Computed values

Crystal & Space group & Method & Mean density of states in a window of roughly ±0.2 eV centred on E$_F$ [states/eV per atom] & Mean magnitude of the group velocity on the Fermi surface [10⁵ m/s] & ΔE relative to R3m [meV/atom] \\
\hline
Sc$_2$SeS & R$\bar{3}$m & HSE06 & 0.358 & 4.680 & 23.89 \\